First-principles data

An O atom (bonded to 2 In and 1 Ga; to 2 In, 1 Ga and 1 Zn without the defect; 2.95 Å from the defect) at an O vacancy (charge 0; the missing O was bonded to 2 Ga and 1 Zn; nearest metals Ga at 1.1 Å, Zn at 2.1 Å, Ga at 2.8 Å, Ga at 3.0 Å and Ga at 3.2 Å) in InGaZnO₄ in the amorphous phase was studied in LAK on r²SCAN geometries (remark: such values missed their lab check; a learned potential made the glass), where its nuclear quadrupole coupling constant C_Q of ¹⁷O equals 3.19 MHz.